{"formula": "reaction Mo(PhEt)2* → Mo(PhEt)* + PhEt* on Mo(110) precovered with 1.1 PhEt per nm²", "case": "1.75 nm² cell, PhEt: ethylbenzene", "xc": "r²SCAN+rVV10//rev-vdW-DF2", "remark": "the same calculation in rev-vdW-DF2 missed its lab check on clean surfaces' barriers; only an estimate, as no saddle converged", "activation barrier from the adsorbed reactant [eV]": 0.90}
{"formula": "Pca21 ZrO2 with S replacing 3.12% of the anions", "case": "zero stress, Zr32O62S2 supercell, lowest-energy unconstrained polarization switching path found for 32 formula units", "xc": "HSE06 on r²SCAN+rVV10 geometries", "calculated band gap (at the transition state) [eV]": 3.8}
{"formula": "PH3* → PH2* + H* on θ-CuAl2(101) (Al/Cu-terminated)", "xc": "r²SCAN+rVV10//rev-vdW-DF2", "remark": "the same calculation in rev-vdW-DF2 missed its lab check", "activation barrier from the adsorbed reactant [eV]": 0.60, "energy of the transition state relative to the gas-phase reactant [eV]": -0.18}
{"formula": "the gas-phase protolysis SiH(N(CH3)2)3 + N2H4 → Si(N(CH3)2)3(NHNH2) + H2", "xc": "PBE0-D3(BJ)//ωB97X-D3(BJ)", "reaction enthalpy at 298 K [kJ/mol]": -55.5}
{"formula": "surface reaction HCHO(ads) → HCO(ads) + H(ads) on Ru(0001) precovered with 1.9 ethylcyclopentadienyl groups per nm²", "case": "supercell area of 1.59 nm²", "xc": "harmonic transition-state theory on rev-vdW-DF2", "remark": "this method missed its lab check on clean surfaces' barriers", "log10 of the forward rate constant in s⁻¹ (200 °C)": 12.7, "log10 of the forward rate constant in s⁻¹ (300 °C)": 12.8, "log10 of the forward rate constant in s⁻¹ (400 °C)": 12.9}
{"formula": "F-decorated N dangling bond with two Si neighbours near the interface of Si3N4 on the polar surfaces of GaN", "case": "interface 1 between GaN (Ga face, (0001)) and amorphous Si3N4, 2.7 Å into the Si3N4", "xc": "hybrid DFT (HSE06)", "remark": "one site in one model; a lower structure may be missing; the passivant doesn't stay bonded at the defect; the defect moves or rebonds away from this site; this method missed its lab check", "transition level above valence band of GaN (0/-1) [eV]": 1.10, "transition level above valence band of GaN (-1/-2) [eV]": 1.91}
{"formula": "an SnS-type monolayer of SnGeSeTe (Ge and Se above, Sn and Te below)", "case": "relaxed from a polar start", "xc": "r²SCAN+rVV10", "remark": "not checked against measurements; another form is lower than the polar one", "calculated band gap [eV]": 1.0}
{"formula": "gaseous TeCl(NiPr2)⁻", "case": "doublet, anion of: chloro(diisopropylamido)tellurium", "xc": "ωB97X-D3(BJ)", "zero-point energy [eV]": 5.317}